PET-OMAD-S (machine-learned potential) predicts that Pd5In in Cmmm (under +1.2% shear between [010] and [100]) has an energy relative to the unstrained cell of 0.527 meV/atom and a shear stress of 0.927 GPa. SevenNet-l3i5 (machine-learned potential) gives CuZnS2O8 in C2/m ((001) in-plane biaxial strain of +0.75%) an energy relative to the unstrained cell of 0.548 meV/atom and a mean in-plane stress, positive in tension of 0.995 GPa. rVV10 predicts that C5H6N2O4 in P-1 ((010) in-plane biaxial strain of +1%) has an energy relative to the unstrained cell of 0.139 meV/atom and a mean in-plane stress, positive in tension of 0.224 GPa. PBEsol gives CaAl2S4 (calcium thioaluminate) in I422 (ε = +1.6% along [100], all other strain components zero) an energy relative to the unstrained cell of 0.853 meV/atom and a uniaxial stress, positive in tension of 0.883 GPa.